compound; symmetry; case; expt.; method; remark; electron affinity (EA) [eV]
CdZnSeTe(010) slab; Cc; t_film = 17.2 Å; -; GGA-PBEsol; -; 4.17
Hg3STe2(010) slab; Cmc21; t_film = 7.7 Å; -; HISS; -; 4.14
Cs2SrZn2Se4(110) slab; C2/m; t_film = 12.2 Å; -; r²SCAN; -; 2.57
tetragonal rutile SnO2(101) slab; -; t_film = 5.3 Å; SnO2 (rutile, P42/mnm): electron affinity = 4.5 eV (approximate, from conduction band minimum versus vacuum); TASK; -; 5.40
AuCoF6; -; 2D sheet; -; GGA-PBEsol; -; 7.29
Ge2STe; P21/m; (010) surface, 10.0 Å film; -; GGA-PBEsol; -; 4.28
TiNbO4(110) slab; I41md; t_film = 9.4 Å; -; HISS; doubtful: this k-mesh is coarse for a metal; 4.07
InSe2; C2/m; 2D sheet, 1 ML; -; rVV10; -; 5.17
SrMg2I6; C2/m; 2D sheet, 1 ML; -; rev-vdW-DF2; -; 3.08
Na2LiRhH6(110) slab; Fm-3m; t_film = 10.2 Å; -; LDA; -; 2.90
SrAuP(110) slab; P213; t_film = 9.3 Å; -; GGA-PBEsol; -; 2.11
Na2TlAs(010) slab; P21/m; t_film = 11.3 Å; -; LDA; -; 2.88
BaCu2HfSe4(100) slab; I222; t_film = 12.6 Å; -; GGA-PBEsol; -; 4.09
SnSe5; C2/m; sheet, 2 layers; -; HSE06+D3; -; 5.04
zircon ScVO4(110) slab; -; t_film = 12.0 Å; -; GGA-PBEsol; -; 5.27
Li3CuCl4; R3m; (11-20) surface, 9.5 Å film; -; r²SCAN; -; 2.29
RaI4(100) slab; P-1; t_film = 5.8 Å; -; HSE; -; 4.04
CsPO2H2; Pnma; (010) surface, 9.9 Å film; -; GGA-PBEsol; -; 0.80
SnZnS2; Cm; 2D sheet, 3-layer stack; -; rev-vdW-DF2; doubtful; 4.45
FeF2(110) slab; C2/m; t_film = 3.7 Å; -; WC; not the ground state; 4.86
LuAgTe2; P-421m; (101) surface, 7.7 Å film; -; GGA-PBEsol; -; 3.90
SrPtPdO6(11-20) slab; P312; t_film = 5.2 Å; -; r2SCAN+rVV10; -; 5.88
Cd2SeTe; I-42d; (110) surface, 8.9 Å film; -; BLYP; -; 4.05
MgTi3O6(11-20) slab; R-3; t_film = 5.2 Å; -; HSE; -; 3.18
CdHgZnSe3(010) slab; Cm; t_film = 10.5 Å; -; SCAN+rVV10; -; 4.53
Na4SnSe4(001) slab; P-421c; t_film = 10.9 Å; -; HSE; -; 3.67
BiGaTeO6(11-20) slab; P312; t_film = 10.4 Å; -; r²SCAN; -; 4.74
Pd3NiSe8; C2/m; 2D sheet, 1 ML; -; LDA; -; 5.10
ZrRhAs(110) slab; F-43m; t_film = 8.5 Å; -; r²SCAN; -; 3.67
BeCdSe2(110) slab; I-42d; t_film = 6.0 Å; -; SCAN; -; 3.61
RbAgO2; Cmcm; (100) surface, 7.0 Å film; -; GGA-PBEsol; -; 3.52
Rb2KRhCl6; P-3m1; (11-20) surface, 10.5 Å film; -; mTASK; -; 3.59